With PET-OMat-S (machine-learned potential), we obtain for monoclinic Ni$_{4}$Zr$_{4}$Si$_{3}$Ge (Pm) (remark: without LO-TO splitting) an ω$_{max}$(Γ) of 388 cm⁻¹.